First-principles data

[DFT (PBEsol)] MnS (Cmc21): net magnetic moment μ = 0.00 μ_B/atom
[DFT (PBE)] FeSb3 (Im-3), uniaxial strain ε = -1.6% along [111]: net magnetic moment μ = 0.25 μ_B/atom
[PBE+U] BaCoGaF7 (C2): net magnetic moment μ = 0.00 μ_B/atom
[PBE+U] VZr2F11 (Ibam): net magnetic moment μ = 0.14 μ_B/atom
[r2SCAN meta-GGA] CdCePd (P-62m), same cell size and shape as MgCePd (remark: doubtful: the run may have ended in a false, metastable or unconverged electronic or spin state): net magnetic moment μ = 0.29 μ_B/atom
[DFT (PBE)] Mn2NiZnAl4 (Pmmm), under biaxial strain of -4.5% in the (001) plane: net magnetic moment μ = 0.57 μ_B/atom
[rev-vdW-DF2] MoVS4 (P-6m2), under an applied pressure of 1 GPa: net magnetic moment μ = 0.11 μ_B/atom
[LAK] GdVO4 (I41/amd), +1% biaxial strain in the (110) plane: net magnetic moment μ = 1.17 μ_B/atom
[DFT (PBEsol)] MnFe4Co2 (Fmm2): net magnetic moment μ = 2.00 μ_B/atom
[WC] FeO (I-4m2): net magnetic moment μ = 0.00 μ_B/atom
[revPBE] Ca2CoAg (P4/mmm), under biaxial strain of -2% in the (001) plane: net magnetic moment μ = 0.21 μ_B/atom
[DFT (PBEsol)] Mn2PtPd2Ni3 (Pmm2): net magnetic moment μ = 1.15 μ_B/atom
[PBE+U] Gd2Ni8P (Amm2): net magnetic moment μ = 1.23 μ_B/atom
[r2SCAN meta-GGA] CsNaVO3 (Cmcm): net magnetic moment μ = 0.17 μ_B/atom
[DFT (PBE)] face-centered cubic Co, AFM, alternating (001) planes: net magnetic moment μ = 0.00 μ_B/atom; vs experimental value: Co (fcc, Fm-3m): saturation moment per atom = 1.7 μB (bulk phase value)
[DFT (PBEsol)] GdZn2 (P6/mmm), at 3 GPa: net magnetic moment μ = 2.47 μ_B/atom